Calculated properties

gas-phase DEA reaction SnBr$_3$I + e⁻ → SnBr$_3$⁻ + I
functional: CCSD(T)//ωB97X-D3(BJ)
remark: not checked against measurements
thermochemical threshold energy at 0 K: -1.72 eV

rutile TiO$_2$ with 1 Ti replaced by Ca and 2 interstitial hydrogen in a supercell of 16 formula units, most stable configuration found, cell and ions fully relaxed, P1 symmetry, ideal rutile axes (a ≤ b)
functional: r²SCAN+rVV10
remark: not checked against measurements; the rutile cell can't hold a distortion that may lower it; undoped rutile TiO2 comes out much too soft; includes local shifts around the defects
mean polar displacement of Ti along a: 0.004 Å
mean polar displacement of Ti along b: 0.028 Å
mean polar displacement of Ti along c: 0.001 Å
ionic polarization from formal charges: 5.4 μC/cm²

aqueous cleavage of the Ge-H bond of GeH(GeH3)2-H (a cluster model of germanium) by water (helped by F⁻), 3 additional explicit water molecules, 1 M etchant, direct pathway without adduct formation
functional: ωB97M-V/SMD//B3LYP-D4
remark: this method missed its lab check
electronic energy of the reactant complex relative to the separated reactants: -27.1 kJ/mol
electronic energy of the transition state relative to the separated reactants (Ge-O forms, Ge-H breaks and H transfer): 118.0 kJ/mol
electronic energy of the product complex relative to the separated reactants: -2.8 kJ/mol

amorphous carbon-doped silicon oxide (SiCOH) with a methyl/Si molar ratio of unity (represented by Si$_{22}$C$_{22}$O$_{33}$H$_{66}$), one HF molecule, at the migration bottleneck of one glass model, centred 1.2 Å from the nearest atom before gas insertion, tightest contact 1.58 Å from guest H to host O
functional: PBE0-D3(BJ) on r²SCAN+rVV10 geometries
remark: not checked against measurements; the glass is a bond-switching model; one of the path's saddles is unconfirmed, so the barrier may be too low; a lower path may be missing
barrier to permeation (highest point of the easiest path through the glass, relative to the free gas): -0.15 eV
barrier to diffusion (highest point of the easiest path through the glass, relative to the lowest site): 0.33 eV

amorphous In-Ga-Zn-O (In:Ga:Zn = 4:2:3), Ga atom (with a share of the trapped electrons; neighbours O at 1.85, 1.90 and 1.95 Å; nearest metal In at 2.61 Å; 2.29 Å from the defect) at interstitial H (charge -1; as a hydroxyl; nearest metals Zn at 2.3 Å, Ga at 2.3 Å, Zn at 2.6 Å, Zn at 2.7 Å and In at 2.7 Å)
functional: HSE06 ΔSCF on r²SCAN geometries
remark: not checked against measurements; a learned potential made the glass; metals trap two of the electrons, and in HSE06 such forms are almost never as stable as charge +1; without the cell's charged background, about 0.2 eV higher per unit of positive charge
core-level Ga 2p binding-energy shift (relative to its element's mean in the defect-free film): -0.17 eV

transition state in the aqueous cleavage of the Si-O bond of Si(CH3)3-OSiH3 (a cluster model of a low-k organosilicate) by water (helped by HF), 3 further explicit waters, etchant at 1 mol/L, direct path with no adduct; at this point: Si-O forms, Si-O breaks and 5 H transfers
functional: ωB97M-V/SMD//B3LYP-D4
Si-O Wiberg bond order (bond to the leaving group): 0.15
intrinsic atomic orbital charge on the central Si: 1.53 e
intrinsic atomic orbital charge on the leaving O: -0.92 e
Si-O Wiberg bond order (forming bond): 0.47

ZnInGaO4 (R3m), Sc on Ga's site, with the pure elements as reservoirs
functional: hybrid DFT (HSE06)
remark: a hybrid suits this metal reservoir poorly; not checked against measurements
formation energy with Fermi level in mid gap: -3.95 eV
most stable charge with Fermi level in mid gap: 0.00 e
formation energy with Fermi level at valence band top (charge 0): -3.95 eV

a 5-layer stack of GaS in AbbA BccB AbbA BccB AbbA stacking, sites lettered from the bottom, anions in capitals
functional: optB86b-vdW
remark: not checked against measurements
spacing between the facing atomic planes of layers 1 and 2 (from the bottom): 3.124 Å
spacing between the facing atomic planes of layers 2 and 3 (from the bottom): 3.121 Å
spacing between the facing atomic planes of layers 3 and 4 (from the bottom): 3.121 Å
spacing between the facing atomic planes of layers 4 and 5 (from the bottom): 3.124 Å

clean Cu(111) surface, reaction Hf(MeCp)2Me(OMe) → C14H19HfO* + H* (by C-H scission; Hf(MeCp)2Me(OMe) = methoxo(methyl)bis(methylcyclopentadienyl)hafnium), surface cell area 1.48 nm², p = 10 Pa
functional: transition-state theory on r²SCAN+rVV10
remark: this method missed its lab check on sticking probabilities
Arrhenius activation energy of the reaction from the adsorbed state (250 °C): 1.00 eV
log10 of the prefactor of the reaction from the adsorbed state in s⁻¹ (250 °C): 10.9
log10 of the rate constant of the reaction from the adsorbed state in s⁻¹ (250 °C): 1.3
log10 of the reverse rate constant in s⁻¹ (250 °C): 2.3
log10 of the reaction probability per collision (250 °C): -5.9

aqueous [HfF3(H2O)5]⁺, dodecahedral, singlet
functional: B3LYP-D4/C-PCM with 12 explicit outer waters
mean bond length from Hf to F: 2.030 Å
mean bond length from Hf to water: 2.306 Å
number of hydrogen bonds donated to the outer waters: 8
number of hydrogen bonds accepted from the outer waters: 4

gaseous TiHF, name: fluorohydridotitanium
functional: B2GP-PLYP-D3(BJ)//ωB97X-D3(BJ)
remark: not checked against measurements; a ground state's spin is unsure
adiabatic electron affinity: 0.56 eV
anion vertical detachment energy: 0.58 eV

the gas-phase insertion TiCl4 + SiCl2 → Ti(SiCl3)Cl3
functional: ωB97M-V//ωB97X-D3(BJ)
remark: this method missed its lab check on activation energies; a lower saddle may exist
activation enthalpy at 298 K (from separated reactants, singlet path): -9.1 kJ/mol

α-Al$_2$O$_3$ (No. 167), vacancy-Mg pair (V$_{\mathrm{Al}}$–Mg$_{\mathrm{Al}}$), charge -1, spin 1/2, about C1 symmetry, nucleus: O with 3 Al at 1.82 to 1.94 Å and 1 Mg at 1.94 Å, 2.69 Å from the atom with the most spin
functional: hybrid DFT (HSE06)
remark: the ground state is unsure
isotropic ¹⁷O hyperfine coupling a: -3.04 MHz
axial ¹⁷O hyperfine coupling b (A∥ = a + 2b): -3.22 MHz
quadrupole coupling eQVzz/h of ¹⁷O: 2.27 MHz
field-gradient asymmetry η: 0.61
net spin on the atom (in its Voronoi cell): 0.016 electrons
net s spin on the atom (in its PAW sphere): 0.001 electrons

Si(001)-(2×1):H surface, apart from the reacting sites, reaction SiH4(g) → SiH3* + H* (dissociative adsorption) at neighbouring atoms of two dimers in one row (bare Si and bare Si), 2.36 nm² simulation cell
functional: transition-state theory on HSE06-D3(BJ)//r²SCAN+rVV10
remark: r2SCAN+rVV10 missed its lab check on barriers; the saddle may be that of another motion
log10 of the rate constant of crossing the barrier in s⁻¹ (from the adsorbed state, 800 °C): 10.8
log10 of the rate constant of crossing the barrier in s⁻¹ (from the adsorbed state, 1000 °C): 10.9

gaseous GaMe2Et, name: ethyldimethylgallium
functional: ωB97X-D3(BJ)
Ga-C distance (center to ligand): 1.976 Å
smallest C-Ga-C angle: 119 degrees
largest C-Ga-C angle: 121 degrees

rhombohedral AlF$_3$, Si atom occupying a F lattice site (Si$_{\mathrm{F}}$), growth conditions chosen to minimise the dopant's formation energy, chemical potentials of 0 eV (Si) and -5.17 eV (F) referenced to the elements
functional: r²SCAN with HSE06 band edges
remark: not checked against measurements
formation energy with Fermi level at valence band top (charge +1): -0.84 eV
formation energy with Fermi level at valence band top (charge 0): 6.18 eV
formation energy with Fermi level at valence band top (charge -1): 14.60 eV
formation energy with Fermi level at valence band top (charge -2): 24.05 eV
formation energy with Fermi level in mid gap: 4.41 eV

formation of BHN(C(CH$_3$)(NCH(CH$_3$)$_2$))(CH(CH$_3$)$_2$)* and H* from BH$_2$N(C(CH$_3$)(NCH(CH$_3$)$_2$))(CH(CH$_3$)$_2$)* on the (0001) surface of cobalt
functional: harmonic transition-state theory on RPBE//rev-vdW-DF2
log10 of the backward rate constant in s⁻¹ (300 °C, per site at unit coverages): 2.1
log10 of the reaction probability per collision from the gas (300 °C): -16.0

8-formula-unit cell of brookite TiO$_2$ with 3 Sn substituted for Ti, single SQS, relaxed to zero stress
functional: r²SCAN+rVV10
remark: this method missed its lab check; these methods wrongly put other TiO2 phases below rutile; the brookite cell's phonons weren't tested
energy relative to the rutile phase: 54.3 meV per formula unit

amorphous WO$_3$ with 4.1 OH/nm² (model of the native oxide on W), tris(acetylacetonato)ruthenium adsorbed, 1.46 nm² periodic slab model
functional: r²SCAN+rVV10
remark: one patch of a glass that a learned potential made
shortest distance from the molecule's O to the surface's H: 1.54 Å
net Bader charge of the adsorbed molecule: 0.11 e

polar orthorhombic (Pca21) Hf0.5Zr0.5O2 with Mg on 3.12% of the cation sites and compensating vacancies on 1.56% of the O sites, stress-free, one quasi-random Zr16Hf15MgO63 cell, uniform polarization reversal through the tetragonal structure
functional: r²SCAN+rVV10
mean travel of the anions relative to the cations: 0.538 Å
effective charge of an anion over its travel: -1.96 e

the gas-phase dissociation SnMe2(NH2)2 → SnMe(NH2)2 + CH3
functional: PBE0-D3(BJ)//ωB97X-D3(BJ)
remark: not checked against measurements
bond dissociation energy at 0 K: 2.72 eV

NO adsorbed on Ir(111)-(2×2)-O with 0.25 ML O in fcc hollows, non-dissociative adsorption, θ = 0.98 nm⁻²
functional: rev-vdW-DF2
remark: not checked against measurements
adsorption energy (negative if bound): -2.23 eV

P21/c monoclinic phase of Hf$_{0.5}$Zr$_{0.5}$O$_2$ with Sc dopants at 6.25% of cation sites and charge-neutralizing O vacancies at 1.56% of sites, in-plane cell vectors of the polar phase's (001) plane scaled by +3% biaxial strain, own orientation of lowest energy, one special quasi-random Hf$_{15}$Zr$_{15}$Sc$_2$O$_{63}$ cell
functional: r²SCAN+rVV10
density: 7.583 g/cm³
effective polar phonon frequency: 339 cm-1

one Cr atom on free-standing monolayer 1H-MoS2 with O in place of both S atoms of one column, at the transition state for passing through
functional: r²SCAN+rVV10
remark: the path crosses beside the opening
distance from the sheet's mid-plane: 0.60 Å
Bader charge of Cr: 0.89 e
Hirshfeld moment of Cr: 0.35 μB
net spin moment: 0 μB
shortest Cr-S distance: 2.15 Å
shortest Cr-Mo distance: 2.19 Å